PtSSe [P3m1] was studied in r2SCAN+D3(BJ), where its electronic DOS in a window of about ±0.4 eV centered on the Fermi energy equals 0.126 states/eV per atom.
Mo substituting for W (next to 4 Ta and 4 W) in Ta2W5 [R-3m] (1 in 20) was studied in r2SCAN, where its electronic DOS in a window of about ±0.4 eV centered on the Fermi energy equals 0.396 states/eV per atom.
Within HSE12s, Ca6GaMg [C2/m, #12] is found to have an electronic DOS in a window of about ±0.4 eV centered on the Fermi energy of 0.671 states/eV per atom.
Within HSE06, PPd4Sb3Sr2 [P-4m2, #115] is found to have an electronic DOS in a window of about ±0.4 eV centered on the Fermi energy of 0.402 states/eV per atom.
Within r2SCAN, Zn substituting for Mo in WC-type MoN [P-6m2] (5.56% Zn) is found to have an electronic DOS in a window of about ±0.4 eV centered on the Fermi energy of 0.500 states/eV per atom.
Within r2SCAN, Pd substituting for Rh in NbRh3 [Pm-3m] (8.33% Pd) is found to have an electronic DOS in a window of about ±0.4 eV centered on the Fermi energy of 0.607 states/eV per atom.
Within r2SCAN, a neutral vacant hafnium site (Vac_Hf) (next to 4 C and 2 N) in C4Hf5N [C2/m, #12] (30-atom simulation cell) is found to have an electronic DOS in a window of about ±0.4 eV centered on the Fermi energy of 0.209 states/eV per atom.
Within r2SCAN, Ba2Pd4Sb3Sc [C222, #21] is found to have an electronic DOS in a window of about ±0.4 eV centered on the Fermi energy of 0.537 states/eV per atom.
Within WC, TaNbW4Mo2 [P-4m2] is found to have an electronic DOS in a window of about ±0.4 eV centered on the Fermi energy of 0.439 states/eV per atom.
A nickel-on-copper substitution (Ni_Cu) in Al4Cu4La3 [I-42m, #121] (1 of 12 replaced) was studied in r2SCAN+rVV10, where its electronic DOS in a window of about ±0.4 eV centered on the Fermi energy equals 0.564 states/eV per atom.
Within PBEsol, a neutral vacant titanium site (Vac_Ti) (next to 6 Ga, 2 Ti and 4 Zn) in Ga5Ti5Zn2 [C2/m, #12] (36-atom simulation cell) is found to have an electronic DOS in a window of about ±0.4 eV centered on the Fermi energy of 0.661 states/eV per atom.
Within LDA, Sn substituting for As in Cu3AsS4 [I-42m] (1 in 4) is found to have an electronic DOS in a window of about ±0.4 eV centered on the Fermi energy of 0.334 states/eV per atom.
Within r2SCAN, a palladium-on-gold substitution (Pd_Au) in Au2CaCuIn3Y2 [Cm, #8] (1 of 6 replaced) is found to have an electronic DOS in a window of about ±0.4 eV centered on the Fermi energy of 0.462 states/eV per atom.
PdRh2 [I4/mmm, #139] was studied in r2SCAN+rVV10, where its electronic DOS in a window of about ±0.4 eV centered on the Fermi energy equals 1.554 states/eV per atom.
A neutral vacant silver site (Vac_Ag) (site 2 of 3) in Ag4Ba2InSn3 [P-4m2, #115] (30-atom simulation cell) was studied in PBEsol, where its electronic DOS in a window of about ±0.4 eV centered on the Fermi energy equals 0.538 states/eV per atom.
Within PBEsol, an iron-on-chromium substitution (Fe_Cr) in AlCr4V [F-43m, #216] (1 of 16 replaced) is found to have an electronic DOS in a window of about ±0.4 eV centered on the Fermi energy of 0.659 states/eV per atom.